Formula, Case, Functional, Remark, Result
gaseous InMeI2, name: diiodo(methyl)indium, PBE0-D3(BJ)//ωB97X-D3(BJ), "not checked against measurements; probably a little low, as the bonds to iodine come out too short", EA_vert 0.43 eV; anion VDE 2.51 eV
Ti(CH3)F3* → TiF3* + CH3* reaction on aluminum-terminated γ-TiAl(110), -, rev-vdW-DF2, this method puts whole depositions too far uphill, reaction energy at infinite separation of the adsorbed species 0.68 eV
body-centered tetragonal In, -, RPBE, not checked against measurements, "combined area of the spin-up and spin-down Fermi surfaces 38.1 Å⁻²; average Fermi velocity 15.1 ×10⁵ m/s; electronic density of states at the Fermi energy, N(E_F) 0.475 states/(eV atom)"
amorphous ternary oxide containing indium and zinc in a mole ratio of 1 to 1, "In atom (bonded to 6 O; 3.62 Å from the defect) at interstitial H (charge -1; as H on metal; nearest metals Zn at 1.7 Å, In at 1.9 Å, Zn at 2.5 Å, Zn at 3.2 Å and In at 3.3 Å)", HSE06 on r²SCAN geometries, "such values missed their lab check, which had only other elements; a learned potential made the glass; usually not the lowest form at this charge", indium-115 quadrupolar coupling C_Q 27 MHz